Calculated properties

formula  symmetry  case  theory  remark  result
Cu2MgO4  Pbcm, No. 57  -  Meep, on r²SCAN with the gap of HSE06  -  wire-grid polarizer extinction ratio at 365 nm 36.5 dB; optical transmission through the wire-grid polarizer (WGP) at 365 nm 63 %
BRe2V  Cmcm, No. 63  -  Meep, on r²SCAN  -  wire-grid polarizer extinction ratio at 365 nm 43.9 dB; optical transmission through the wire-grid polarizer (WGP) at 365 nm 62 %
AgPb2Te4Y  Cmmm, No. 65  -  Meep, on r²SCAN+rVV10 with the gap of HSE06  -  wire-grid polarizer extinction ratio at 365 nm 33.1 dB; optical transmission through the wire-grid polarizer (WGP) at 365 nm 66 %
C3ReW2  R32, No. 155  -  Meep, on r²SCAN  -  wire-grid polarizer extinction ratio at 365 nm 55.7 dB; optical transmission through the wire-grid polarizer (WGP) at 365 nm 59 %
GaMoSi  Fdd2, No. 43  -  Meep, on r²SCAN  -  wire-grid polarizer extinction ratio at 365 nm 34.5 dB; optical transmission through the wire-grid polarizer (WGP) at 365 nm 62 %
CaAg2O4  I41/a  -  Meep, on r²SCAN with the gap of HSE06  -  wire-grid polarizer extinction ratio at 365 nm 12.1 dB; optical transmission through the wire-grid polarizer (WGP) at 365 nm 78 %
C2MoW  P-6m2, No. 187  -  Meep, on r²SCAN  -  wire-grid polarizer extinction ratio at 365 nm 50.4 dB; optical transmission through the wire-grid polarizer (WGP) at 365 nm 58 %
type-I clathrate Ba4Pd3Si20  -  gap: HSE06, wavelength: 365, period: 100, width: 30, height: 150  an index that was given by hand  with an index that was given by hand  wire-grid polarizer extinction ratio at 365 nm 52.3 dB; optical transmission through the wire-grid polarizer (WGP) at 365 nm 59 %; film n at 365 nm 3.91; 365 nm k value of the film 2.30
Ir2Te5  Pnnm  -  Meep, on r²SCAN+rVV10  -  wire-grid polarizer extinction ratio at 365 nm 37.6 dB; optical transmission through the wire-grid polarizer (WGP) at 365 nm 64 %
Ge4Hf3Ni4Ti  I-42m, No. 121  -  Meep, on r²SCAN with the gap of HSE06  -  wire-grid polarizer extinction ratio at 365 nm 62.9 dB; optical transmission through the wire-grid polarizer (WGP) at 365 nm 57 %
HHfIr3  R3m, No. 160  -  Meep, on r²SCAN  -  wire-grid polarizer extinction ratio at 365 nm 51.9 dB; optical transmission through the wire-grid polarizer (WGP) at 365 nm 57 %
C4ReW3  P-6m2, No. 187  -  Meep, on r²SCAN  -  wire-grid polarizer extinction ratio at 365 nm 49.4 dB; optical transmission through the wire-grid polarizer (WGP) at 365 nm 59 %
Au12Re3Ta8W  P4mm, No. 99  -  Meep, on r²SCAN  -  wire-grid polarizer extinction ratio at 365 nm 29.6 dB; optical transmission through the wire-grid polarizer (WGP) at 365 nm 65 %
GeRu3Y2  R-3m, No. 166  -  Meep, on r²SCAN  -  wire-grid polarizer extinction ratio at 365 nm 28.4 dB; optical transmission through the wire-grid polarizer (WGP) at 365 nm 66 %
AlGaLiSbSi  R3m, No. 160  -  Meep, on r²SCAN with the gap of HSE06  -  wire-grid polarizer extinction ratio at 365 nm 49.2 dB; optical transmission through the wire-grid polarizer (WGP) at 365 nm 50 %
As4Ga2HgSi  I-42m, No. 121  -  Meep, on r²SCAN with the gap of HSE06  -  wire-grid polarizer extinction ratio at 365 nm 35.2 dB; optical transmission through the wire-grid polarizer (WGP) at 365 nm 62 %
Hf2Zr2Os2PdPtSb4  Pmm2  gap: G0W0, wavelength: 365, period: 100, width: 30, height: 150  Meep, on r²SCAN with the gap of G0W0@r²SCAN  -  wire-grid polarizer extinction ratio at 365 nm 52.5 dB; optical transmission through the wire-grid polarizer (WGP) at 365 nm 58 %
tetragonal WSi2  I4/mmm  -  Meep, on r²SCAN  -  wire-grid polarizer extinction ratio at 365 nm 51.2 dB; optical transmission through the wire-grid polarizer (WGP) at 365 nm 53 %
MgOs4Sc4Ti  P4/m, No. 83  gap: HSE06, wavelength: 365, period: 100, width: 30, height: 150  Meep, on PBEsol  -  wire-grid polarizer extinction ratio at 365 nm 38.6 dB; optical transmission through the wire-grid polarizer (WGP) at 365 nm 65 %
Sc3Hf6Ir6PdPt2Bi3Sb6  Imm2  -  Meep, on r²SCAN with the gap of HSE06  a lower bound  wire-grid polarizer extinction ratio at 365 nm 67.6 dB
SrOs3RhB4  Pc  gap: HSE06, wavelength: 365, period: 100, width: 30, height: 150  Meep, on r²SCAN  -  wire-grid polarizer extinction ratio at 365 nm 37.3 dB; optical transmission through the wire-grid polarizer (WGP) at 365 nm 63 %
AlAs4CuSi2  I-4, No. 82  gap: G0W0, wavelength: 365, period: 100, width: 30, height: 150  Meep, on r²SCAN with the gap of G0W0@r²SCAN  -  wire-grid polarizer extinction ratio at 365 nm 36.2 dB; optical transmission through the wire-grid polarizer (WGP) at 365 nm 62 %
YZnSn  P63/mmc  -  Meep, on r²SCAN  -  wire-grid polarizer extinction ratio at 365 nm 33.6 dB; optical transmission through the wire-grid polarizer (WGP) at 365 nm 65 %
Ge4Ir4Nb2TaV  Pmm2, No. 25  -  Meep, on r²SCAN with the gap of HSE06  a lower bound  wire-grid polarizer extinction ratio at 365 nm 67.6 dB